First-principles data

| crystal | space group | case | theory | remark | result |
|---|---|---|---|---|---|
| Ti3GeO | Pm-3m, cubic | - | r²SCAN+SOC | - | density of states within about 0.2 eV of the Fermi level 0.713 states/eV per atom; largest spin moment on one atom 0.758 μB; largest orbital moment on one atom, in size 0.009 μB |
| HfTaS2Se2 | C2/m | - | LDA | - | density of states within about 0.2 eV of the Fermi level 0.372 states/eV per atom |
| Pd3B2 | Imma, orthorhombic | - | r2SCAN | - | density of states within about 0.2 eV of the Fermi level 0.269 states/eV per atom |
| TiPtAg2 | P21/m | - | BEEF-vdW | - | density of states within about 0.2 eV of the Fermi level 0.546 states/eV per atom |
| UMn2Ge2 | I4/mmm, tetragonal | (001) plane strained biaxially by +3.6%, remaining dimensions unchanged | r2SCAN | - | density of states within about 0.2 eV of the Fermi level 0.600 states/eV per atom; spin polarisation near the Fermi level -6.96 %; largest spin moment on one atom 3.869 μB |
| VMnFeZn | F-43m, cubic | - | PBEsol | doubtful | density of states within about 0.2 eV of the Fermi level 0.863 states/eV per atom; mean Fermi velocity 1.821 10⁵ m/s; spin polarisation near the Fermi level -84.24 %; shear modulus (Hill average) 79.67 GPa; Young's modulus (Hill average) 211.2 GPa; elastic constant C11 256.3 GPa |
| Fe2P-type Pd2Si | - | (10-10)-plane biaxial strain: +2% | r2SCAN | - | density of states within about 0.2 eV of the Fermi level 0.211 states/eV per atom; energy relative to the unstrained cell 4.434 meV/atom; mean in-plane stress, positive in tension 2.448 GPa |
| AgSn2Sb | R-3m, rhombohedral | - | PBEsol | - | density of states within about 0.2 eV of the Fermi level 0.426 states/eV per atom; mean Fermi velocity 9.517 10⁵ m/s |
| Cu2Se3 | R-3m, rhombohedral | with the lattice vectors of Cu2Te3 | HSE06+D3(BJ) | - | density of states within about 0.2 eV of the Fermi level 0.487 states/eV per atom |
| Ru4ZnGa5 | P4/mmm, tetragonal | - | r2SCAN | - | density of states within about 0.2 eV of the Fermi level 0.517 states/eV per atom |
| BaRhWO6 | P312, trigonal | - | LDA+SOC | - | density of states within about 0.2 eV of the Fermi level 0.615 states/eV per atom; largest spin moment on one atom 0.509 μB; largest orbital moment on one atom, in size 0.051 μB |
| Ir4Cu3Al | I4/mmm | - | vdW-DF2 | - | density of states within about 0.2 eV of the Fermi level 1.460 states/eV per atom |